At the DFT (r2SCAN) level, trigonal CaAs2O6 [P-31m] shows an E above hull of 0.0 meV/atom, an energy of cohesion of 4.70 eV per atom and a calculated density of 4.59 g/cm3.
At the DFT (r2SCAN) level, a (010) slab of orthorhombic Ba4InIrO8 (barium indium iridium oxide) [Cmmm] (O termination above Ba2O) shows an on-site magnetic moment μ of the outermost Ir atoms of 0.81 μB.
At the hybrid DFT (HSE06) level, a random alloy of In0.622Ga0.378As [F-43m] shows a theoretical energy band gap of 0.69 eV.
According to DFT (r2SCAN), a (20-1) slab of monoclinic BiAlS2 (bismuth aluminum sulfide) [C2/c] (Bi termination above S) has a work function Φ of 3.91 eV.
At the r2SCAN+rVV10 with HSE06 band edges level, a Li interstitial defect in 1T-ZrSe2 (Δμ at the growth limit of lowest defect ΔHf) shows an E_form (EF at midgap) of -0.51 eV.
According to r2SCAN with HSE06 band edges, Cl on O's site in BiVO4 [Pbcn] (site 8d at 0.15 0.31 0.04, in the growth that favours it most) has an E_form (EF at midgap) of 0.62 eV.
At the hybrid DFT (HSE06) level, C migration by the interstitial mechanism in Y2O3 [Ia-3] (bixbyite, charge -2) shows a [0 1 0] migration barrier of 1.78 eV.
At the DFT (r2SCAN) level, the (10-11) surface of Y9In3N2 [P-3m1] (ending in Y3In3 over Y6N2) shows a work function Φ of 3.05 eV.